Calculations on the gas-phase dissociation CF3NO → CF2NO + F (parent molecule: trifluoronitrosomethane) with r2SCAN-D4//ωB97X-D3(BJ) (remark: not checked against measurements) yield an energy required to break the bond at T = 0 K of 3.97 eV.
With LAK on r2SCAN geometries, we obtain for an H atom (of a hydroxyl; nearest O at 0.972 and 2.17 Å; its O has Zn at 2.04 Å (which has 5 O), Ga at 2.06 Å (5 O), Zn at 2.15 Å (6 O)) at interstitial H (charge -1; as a hydroxyl; nearest metals Zn at 2.5 Å, Zn at 2.6 Å, Ga at 2.7 Å, Zn at 2.8 Å and Ga at 3.2 Å) in InGaZnO4 (amorphous, quench rate = 3 K/ps) (remark: such values missed their lab check, which had only other elements; a learned potential made the glass; metals trap two of the electrons, and in HSE06 such forms are almost never as stable as charge +1; includes a lasting rearrangement of the glass) an electric quadrupole coupling constant C_Q of the ²H nucleus of 0.275 MHz and an EFG tensor asymmetry of 0.05.
With ωB97M-V//ωB97X-D3(BJ), we obtain for the reactant complex of the gas-phase oxidative addition Rh(C2H4)Cp + HCl → RhH(C2H4)CpCl (singlet spin state) (remark: not checked against measurements) an enthalpy at 298 K with respect to the infinitely separated reactants of -48.3 kJ mol⁻¹.
Calculations on MgO in the rock-salt structure with Ba occupying 2 of the 16 Mg sites in the cell (one quasi-random cell, stress-free, space group Fmm2, pseudocubic axes a ≤ b ≤ c) with r2SCAN+rVV10 (remark: not checked against measurements; the rock-salt cell is partly reconstructed; includes local shifts around the defects) yield an average polar displacement of Mg along a of 0.000 angstrom, a b component of the average Mg polar displacement of 0.224 angstrom, an average c-axis polar displacement of magnesium atoms of 0.224 angstrom and an ionic polarization P_ion (nominal charges) of 48.3 μC/cm².
With r2SCAN, we obtain for Si (space group Fd-3m) ([100] tensile test at a constant confining pressure of 4 GPa, other stresses relaxed, stress and strain measured from the hydrostatically compressed state) a transverse strain perpendicular to the loading direction and to [010] at 15% tensile strain of -3.3 %, a transverse strain perpendicular to the loading direction and to [010] at 17.5% tensile strain of -3.7 %, a transverse strain perpendicular to the loading direction and to [010] at 20% tensile strain of -4.1 %, a transverse strain perpendicular to the loading direction and to [010] at 22.5% tensile strain of -4.5 %, a transverse strain perpendicular to the loading direction and to [010] at 25% tensile strain of -5.3 % and a transverse strain perpendicular to the loading direction and to [010] at 27.5% tensile strain of -6.6 %.
With rev-vdW-DF2, we obtain for an ordered monolayer of the thiol C8H18S (R-SH → RS* + ½ H2, R = octyl) on bare Mo(110) (4.09 molecules per nm², 2 per cell) (remark: not checked against measurements) a grafting energy per molecule from the vapour onto the ungrafted surface (favourable when negative) of -3.08 eV, a reaction energy per unit area relative to the uncoated surface and gas-phase molecules (negative = favorable) of -12.6 eV/nm² and a WF of the uncoated surface of 4.84 eV.
With HSE06, we obtain for carbon incorporated on the arsenic sublattice in α-As2Se3 (4e site, 3-fold Se coordination, ⟨d⟩ = 2.42 Å) (remark: not checked against measurements) a highest stable charge q of 1 e and a lower limit of the stable charge states of -1 e.
With ωB97X-D3(BJ), we obtain for gaseous V(SH)2 (name: bis(sulfanyl)vanadium) a zero-point vibrational energy of 0.460 eV, a lowest harmonic vibrational frequency of 26 cm⁻¹ and a maximum harmonic vibrational wavenumber of 2711 cm⁻¹.
Calculations on LaPd (space group Cmcm) (r2SCAN structure, axes a < c < b) with r2SCAN + Boltzmann transport with a constant mean free path (remark: not checked against measurements) yield a relative resistivity change in a transverse magnetic field (orbital effect, averaged over three axes, B times mean free path of 100 T nm) of 1.3 %, a relative resistivity change in a transverse magnetic field (orbital effect, averaged over three axes, B times mean free path of 1000 T nm) of 31 %, a longitudinal Lorentz-force magnetoresistance Δρ/ρ_0 (three-axis mean, B × mean free path = 100 T nm) of 0.72 % and a longitudinal Lorentz-force magnetoresistance Δρ/ρ_0 (three-axis mean, B × mean free path = 1000 T nm) of 18 %.
Calculations on the gas-phase dipolar dissociation e⁻ + Ga(NH2) → Ga⁺ + NH2⁻ + e⁻ with CCSD(T)//ωB97X-D3(BJ) (remark: not checked against measurements) yield a thermochemical threshold at 0 K of 8.95 eV.
With B2GP-PLYP-D3(BJ)//ωB97X-D3(BJ), we obtain for dissociative electron capture by gaseous CHBrI to give CHBr⁻ and atomic iodine (remark: not checked against measurements) a thermochemical threshold at 0 K of 0.99 eV.
Calculations on the 30-degree Shockley partial in GaAs (space group F-43m) (Burgers vector 1/6⟨112⟩, line along ⟨110⟩, glide plane (111), core structure: glide set, with its core atoms paired along the line, dipole array with cores 19 Å apart) with dielectric-dependent r2SCAN hybrid on r2SCAN geometries (remark: not checked against measurements) yield a total energy per unit length of dislocation line, E_core + E_el + E_SF, As/Ga core average of 0.415 eV/Å.